Compound; Space group; System; Functional; Phonon-limited TCR at room temperature [% per K]
TaV3B6; Amm2, No. 38; spin-orbit: if heavy; Ziman's formula (on r²SCAN's electron-phonon coupling, with PBEsol's spin-orbit correction); 0.465
TaNbN2; P-6m2, No. 187; spin-orbit: if heavy; Ziman's formula (on r²SCAN's electron-phonon coupling, with PBEsol's spin-orbit correction); 0.501
Hf2BeSi; Amm2, No. 38; spin-orbit: if heavy; Ziman's formula (on r²SCAN's electron-phonon coupling, with PBEsol's spin-orbit correction); 0.382
Hf2ZrB4N; R-3m, No. 166; spin-orbit: if heavy; Ziman's formula (on r²SCAN's electron-phonon coupling, with PBEsol's spin-orbit correction); 0.468
CaHf3B8; P6/mmm; spin-orbit: if heavy; Ziman's formula (on r²SCAN's electron-phonon coupling, with PBEsol's spin-orbit correction); 0.529
K2WMo2ReO12; R-3m; -; Ziman's formula (on r²SCAN's electron-phonon coupling, with PBEsol's spin-orbit correction); 0.477